Simulation summary

| compound | system | theory | remark | energy of the transition state with respect to the neutral site plus free H₂ [eV] | energy of the final state with respect to the neutral site plus free H₂ [eV] |
|---|---|---|---|---|---|
| O vacancy near the interface of monoclinic HfO₂(001) on amorphous SiO₂ | 0.5 Å into the monoclinic HfO2 from interface 2, total charge 0, reaction: the O vacancy + H2 → 2 H on its cations | r2SCAN meta-GGA | one path at one site in one model; not checked against measurements | 1.43 | -1.08 |